Simulation summary

formula  symmetry  case  method  remark  result
alpha-quartz SiO₂  -  Zr-C pair (Zr_Si–C_Si), charge 0, atom: C with 4 O at 1.36 to 1.41 Å, part of the defect  HSE06 ΔSCF on r²SCAN geometries  such values missed their lab check  C 1s core-level binding energy shift relative to substitutional C on the Si site in charge state 0 -0.58 eV
bare α-Al2O3(0001)  -  ordered monolayer of the thiol C8H18S (R-SH → RS* + H*, R = octyl, H* on a surface anion)  r²SCAN+rVV10 on rev-vdW-DF2 geometries  not checked against measurements; a small difference, which magnifies errors  differential reaction energy per molecule from 2.56 to 3.41 molecules/nm² (negative = favorable) -1.8 eV; differential reaction energy per molecule from 3.41 to 5.11 molecules/nm² (negative = favorable) -2.1 eV
CO2 adsorbed on Si(100)-(2×1), with one Cl on each dimer atom  -  coverage 0.85 per nm², intact  r²SCAN+rVV10  -  net atoms-in-molecules (Bader) charge on the adsorbate -0.01 e; vacuum level shift ΔE_vac due to adsorption 0.02 eV
SiO₂/Si₀.₇₅Ge₀.₂₅(001) strained to Si  -  O atom (bonded to 2 Si at 1.65 to 1.66 Å with an angle of 149°; 4.1 Å from the defect's centre; 0.2 Å into the Si0.75Ge0.25 from the interface) at interstitial H (charge -1; 0.5 Å into the Si0.75Ge0.25 from the interface) in a stack  HSE06  one small model of the interface; the alloy is an ordered stand-in  q_O (IAO, ground state) -0.88 e
Si₂N₂O  No. 36  H-Al pair (Hᵢ–Al_Si), charge -1, spin 1/2, about C1 symmetry, nucleus: Si with 1 O at 1.62 Å and 3 N at 1.71 to 1.73 Å, 2.89 Å from the atom with the most spin  HSE06  this charge is never the stable one  local spin population from Voronoi analysis -0.001 electrons; p-projected spin magnetization within the atom's PAW sphere -0.001 electrons
Ti-substituted tetragonal MoSi₂(112) (Si-terminated, one Si → Ti, site depth 4.4 Å)  -  -  RPBE on rescaled rev-vdW-DF2 geometries  the same calculation in rev-vdW-DF2 missed its lab check on pure metals  formation energy of substitutional Ti on the Si site (referenced to the elemental solids) 0.62 eV
gaseous BiBr2  -  name: bismuth dibromide  ωB97X-D3(BJ)  -  zero-point energy 0.035 eV
organosilicate glass (SiCOH) with 25% of its bridges as Si-CH₂-Si (Si₃₂C₁₆O₄₈H₃₂ model)  -  reaction Si-O + HBr → Si-Br + H-O of one molecule with one Si-O bond, in the product state for one 1.64 Å bond selected for its low-energy transition state, attacked Si coordinated to 3 O and 1 C, leaving O to 2 Si at 135° to that bond  r²SCAN+rVV10  the glass is a bond-switching model  internuclear distance r between the attacked silicon and the leaving oxygen 4.08 Å; r(Si_attacked–Br_molecule) 2.25 Å; r(Br_mol···H_transferred) 2.41 Å; d(O_leaving–H_transferred) 0.96 Å
gas-phase dissociative ionization e⁻ + Ru(allyl)2(CO)2 → Ru(allyl)2(CO)⁺ + CO + 2 e⁻  -  -  ωB97M-V//ωB97X-D3(BJ)  not checked against measurements  0 K thermochemical threshold energy 8.27 eV
amorphous InGaZnO₄ with one O atom replaced by N  -  first shell of the O site before the defect is introduced: Ga at 1.89 Å, Zn at 1.95 Å, In at 2.12 Å  HISS  a learned potential made the glass; not checked against measurements, and a related check on crystals missed; a single hole may be bound too weakly; one site in one model; includes a lasting rearrangement of the glass  transition level ε(+/0) measured down from the CBM 1.57 eV; transition level ε(+/0) measured from the VBM 1.72 eV
gas-phase DEA reaction BFBr + e⁻ → BBr⁻ + F  -  -  r²SCAN-D4//ωB97X-D3(BJ)  not checked against measurements  0 K thermochemical threshold energy 5.41 eV
elementary step *BO → *B + *O on Ru(0001)  -  -  rev-vdW-DF2  -  stretched B-O bond length in the TS geometry (bond breaking) 2.07 Å; imaginary frequency of the transition state (magnitude, rigid slab) 389 cm-1; Bader charge on the adsorbate in the transition state (net) -0.63 e; E_ZPE(TS) − E_ZPE(IS) -0.04 eV